{"formula": "amorphous InGaZnO4 of low density (5.24 g/cm³)", "case": "Ga atom (bonded to 4 O at 1.80 to 1.92 Å), defect-free, quenched sample 6", "xc": "LAK on r2SCAN geometries", "remark": "such values missed their lab check; a learned potential made the glass", "quadrupole interaction constant C_Q of the ⁷¹Ga nucleus [MHz]": 27.0}
{"formula": "a-Ga2O3", "case": "Ga atom (bonded to 5 O; 3.71 Å from the defect) at interstitial H (charge -1; as H on metal; nearest metals Ga at 1.5 Å, Ga at 2.9 Å, Ga at 2.9 Å, Ga at 3.0 Å and Ga at 3.3 Å)", "xc": "LAK on r2SCAN geometries", "remark": "such values missed their lab check; a learned potential made the glass; usually not the lowest form at this charge; the sign means little, as η is near 1", "quadrupole interaction constant C_Q of the ⁷¹Ga nucleus [MHz]": -23.5}